[PBE] ordered Mg₀.₅Cd₀.₅SnO₃ [Cm], point defect V_O⁰ (site 2 of 6), 30 atoms/cell: average outward displacement of the defect's nearest neighbors = -0.218 Å, greatest distance moved by any host atom = 0.787 Å
[PBEsol] half-Heusler MnNiSb [F-43m], point defect V_Sb⁰, 24 atoms/cell: average outward displacement of the defect's nearest neighbors = 0.017 Å, greatest distance moved by any host atom = 0.036 Å
[PBEsol] NdS [Fm-3m], neutral S vacancy, 32-atom cell: average outward displacement of the defect's nearest neighbors = 0.030 Å, greatest distance moved by any host atom = 0.030 Å
[LDA] NbZrO₄ [P-4m2], point defect V_Nb⁰, 24 atoms/cell: average outward displacement of the defect's nearest neighbors = 0.258 Å, greatest distance moved by any host atom = 0.401 Å
[r²SCAN] ordered Hf₀.₂₅Ti₀.₇₅Si₂ [Amm2], point defect V_Si⁰ (next to 2 Hf, 4 Si and 2 Ti), 36 atoms/cell: average outward displacement of the defect's nearest neighbors = -0.002 Å, greatest distance moved by any host atom = 0.097 Å
[PBE] TaSi2 [P3112], neutral Si vacancy, 27-atom cell: average outward displacement of the defect's nearest neighbors = -0.025 Å, greatest distance moved by any host atom = 0.122 Å
[PBEsol] GaB3As3Sb [Pmm2], neutral B-on-As antisite (site 2 of 3), 32-atom cell: average outward displacement of the defect's nearest neighbors = -0.314 Å, greatest distance moved by any host atom = 0.379 Å
[PBEsol] ordered Mg₀.₈Zn₀.₂O [C2/m], point defect V_O⁰ (next to 6 Mg), 30 atoms/cell: average outward displacement of the defect's nearest neighbors = 0.017 Å, greatest distance moved by any host atom = 0.024 Å
[PBE] aluminum antimonide [F-43m], point defect Sb_Al⁰, 32 atoms/cell: average outward displacement of the defect's nearest neighbors = 0.267 Å, greatest distance moved by any host atom = 0.267 Å
[PBEsol] SnPbTe2 [P4/nmm], neutral Pb vacancy, 32-atom cell: average outward displacement of the defect's nearest neighbors = -0.022 Å, greatest distance moved by any host atom = 0.114 Å
[PBE] GeSi₂ [Imm2], point defect V_Si⁰ (next to 2 Ge and 2 Si), 30 atoms/cell: average outward displacement of the defect's nearest neighbors = -0.155 Å, greatest distance moved by any host atom = 0.244 Å
[PBEsol] ordered HfGe₀.₅Si₀.₅O₄ [I-4], point defect Si_Hf⁰ (site 1 of 2), 24 atoms/cell: average outward displacement of the defect's nearest neighbors = -0.069 Å, greatest distance moved by any host atom = 0.285 Å